Relaxed structures from a DFT study of the reaction Al(C2H5)3* → Al(C2H5)2* + C2H5* on Al-terminated Al3Ta(110) precovered with 2.9 N(CH3)2 per nm²

They can include metastable forms and reference structures, such as a clean host or a free molecule. Learned potentials proposed many of the starting structures, and made any amorphous part.

A slab (Al66C8H24N4Ta18), relaxed in rev-vdW-DF2 with the first 48 atoms held:
120
Lattice="10.8783 0 0 -2.7196 12.8247 0 0 0 25" pbc="T T F"
Al 1.36 2.138 6
Al 4.079 2.138 6
Al 6.799 2.138 6
Al 9.518 2.138 6
Al -1.36 6.412 6
Al 1.36 6.412 6
Al 4.079 6.412 6
Al 6.799 6.412 6
Al -1.36 10.687 6
Al 1.36 10.687 6
Al 4.079 10.687 6
Al 6.799 10.687 6
Al 0 0 7.36
Ta 2.72 0 7.36
Al 5.439 0 7.36
Ta 8.159 0 7.36
Ta 0 4.275 7.36
Al 2.72 4.275 7.36
Ta 5.439 4.275 7.36
Al 8.159 4.275 7.36
Al 0 8.55 7.36
Ta 2.72 8.55 7.36
Al 5.439 8.55 7.36
Ta 8.159 8.55 7.36
Al 1.36 2.138 8.72
Al 4.079 2.138 8.72
Al 6.799 2.138 8.72
Al 9.518 2.138 8.72
Al -1.36 6.412 8.72
Al 1.36 6.412 8.72
Al 4.079 6.412 8.72
Al 6.799 6.412 8.72
Al -1.36 10.687 8.72
Al 1.36 10.687 8.72
Al 4.079 10.687 8.72
Al 6.799 10.687 8.72
Ta 0 0 10.079
Al 2.72 0 10.079
Ta 5.439 0 10.079
Al 8.159 0 10.079
Al 0 4.275 10.079
Ta 2.72 4.275 10.079
Al 5.439 4.275 10.079
Ta 8.159 4.275 10.079
Ta 0 8.55 10.079
Al 2.72 8.55 10.079
Ta 5.439 8.55 10.079
Al 8.159 8.55 10.079
Al 1.362 2.139 11.383
Al 4.082 2.141 11.394
Al 6.8 2.129 11.409
Al 9.513 2.128 11.397
Al -1.351 6.418 11.439
Al 1.35 6.421 11.439
Al 4.074 6.421 11.415
Al 6.803 6.42 11.414
Al -1.373 10.691 11.429
Al 1.375 10.69 11.428
Al 4.086 10.691 11.498
Al 6.791 10.691 11.496
Ta 2.726 0.005 12.744
Ta 0.002 4.238 12.723
Ta 5.436 4.271 12.806
Ta 2.719 8.551 12.771
Ta 8.157 8.551 12.771
Ta 5.436 12.813 12.789
Al 5.44 8.583 12.947
Al 2.728 12.815 12.908
Al 8.151 12.801 12.899
Al 2.704 4.297 12.998
Al 8.174 4.287 12.995
Al -0.001 8.559 12.995
Al 1.365 2.124 13.988
Al 4.065 2.134 14.012
Al 6.816 2.131 14.038
Al 9.512 2.119 14.012
Al 4.063 6.438 14.05
Al 6.817 6.432 14.044
Al -1.335 10.726 14.127
Al 1.334 10.735 14.123
Al -1.354 6.401 14.16
Al 1.35 6.406 14.163
Al 4.023 10.687 14.429
Al 6.852 10.697 14.43
N -0.005 6.371 15.673
N 2.444 11.058 15.739
N 8.43 11.058 15.737
H 5.375 0.349 15.779
H 0.103 0.352 15.766
H 0.003 4.252 15.828
H 5.618 8.206 15.784
N 5.439 10.322 15.809
H -0.018 8.448 16.024
H 2.317 9.014 16.272
H 8.495 9.011 16.276
H 5.398 12.384 16.334
C -2.255 12.357 16.404
C 2.257 12.361 16.402
C -0.004 5.134 16.482
C 5.441 9.017 16.504
C -0.016 7.512 16.596
H -1.185 12.54 16.619
H 1.185 12.565 16.584
C 2.182 10.003 16.733
C 8.656 9.998 16.735
C 5.417 11.398 16.826
H 4.484 8.82 17.009
H -0.904 5.092 17.123
H 0.888 5.1 17.134
H -1.189 10.045 17.128
H 1.147 10.078 17.117
H -0.913 7.483 17.24
H 0.874 7.494 17.251
H 6.237 8.974 17.264
H 2.78 12.39 17.373
H 8.07 12.4 17.357
H 4.535 11.308 17.477
H 6.305 11.344 17.474
H 2.855 10.094 17.604
H 7.978 10.112 17.599
